First-principles data

Mo3Si5C8 in P3m1, #156, +2% biaxial strain in the (10-10) plane, other dimensions held / PET-OMAD-S (machine-learned potential) / energy relative to the unstrained cell 14.09 meV/atom / mean in-plane stress, positive in tension 9.721 GPa